First-principles data

Q: What does LC-ωPBE give for ZnTiIrGa [F-43m]?
A: The calculated smallest direct gap is 5.297 eV.

Task: estimate the r²SCAN result for magnesium peroxide (MgO$_{2}$) [No. 205] (-3% (001) biaxial strain).
Answer: energy relative to the unstrained cell 17.22 meV/atom and mean in-plane stress, positive in tension -10.25 GPa

Q: What does LDA give for Ir$_{2}$PdMg$_{3}$ [No. 65]?
A: The density of states within about 0.2 eV of the Fermi level is 0.461 states/eV per atom.

Task: estimate the r²SCAN result for Hg2Zn3S3Te2 [R3m].
Answer: lowest optical phonon at the zone centre (negative if imaginary) 16.87 cm⁻¹

Q: What does r²SCAN give for Zn2Cd2Se3Te [Pm]?
A: The lowest optical phonon at the zone centre (negative if imaginary) is 26.28 cm⁻¹.

Q: What does PET-OMAD-S (machine-learned potential) give for Ag$_{3}$CuAl$_{4}$ [No. 123] (remark: without LO-TO splitting)?
A: The top optical phonon is 393 cm-1.

Task: estimate the PET-OMAD-S (machine-learned potential) result for AgCuSn [No. 139].
Answer: elastic constant C44 0.66 GPa, Poisson's ratio (Hill average) 0.445, longitudinal speed of sound in a polycrystal 3.336 km/s, transverse speed of sound in a polycrystal 1.047 km/s and elastic Debye temperature 136.2 K

Task: estimate the PET-MAD-S 1.6 (machine-learned potential) result for ordered Ti$_{0.5}$Zr$_{0.5}$SnSb [No. 99].
Answer: energy of formation -0.41 eV/atom

Q: What does HLE16 give for AlB2N2P [I-4m2] (-1.5% uniaxial strain along [110])?
A: The calculated smallest direct gap is 1.796 eV.

Task: estimate the PBEsol result for BaLaCuSe$_{3}$ [No. 63] (lattice parameters set to BaYCuSe$_{3}$ values) (remark: without LO-TO splitting).
Answer: top optical phonon 233 cm-1

Task: estimate the r²SCAN result for Mn$_{6}$AlGa$_{2}$Si$_{3}$ [No. 71].
Answer: density of states within about 0.4 eV of the Fermi level 0.457 states/eV per atom, spin polarisation near the Fermi level -24.40 % and largest spin moment on one atom 2.619 μB

Q: What does optB88-vdW give for Ta$_{2}$MoIr [No. 123] (lattice parameters set to Ta$_{2}$MoCo values)?
A: The density of states within about 0.2 eV of the Fermi level is 0.609 states/eV per atom and the mean Fermi velocity is 4.883 10⁵ m/s.